DFT results

[optB88-vdW//rev-vdW-DF2] surface reaction MoO₂F₂(ads) + H(ads) → MoO₂F(ads) + HF(ads) on Mo(110) bearing 10.7 preadsorbed H per nm², periodic surface cell of 1.12 square nanometres (remark: the same calculation in rev-vdW-DF2 missed its lab check on clean surfaces' barriers; the barrier may be too high, as the path starts above the reactants' lowest state; only an estimate, as no saddle converged): activation energy relative to the separately adsorbed reactants = 1.97 eV
[r²SCAN+rVV10//rev-vdW-DF2] the reaction Ru(chd)* + O* → Ru(cyclo[CH2CHCHCHCHCH])* + OH* on Ru(10-15), chd: 1,3-cyclohexadiene (remark: the same calculation in rev-vdW-DF2 missed its lab check; the barrier may be far too high, as the path may not begin at the reactant's lowest pose): activation energy relative to the separately adsorbed reactants = 1.43 eV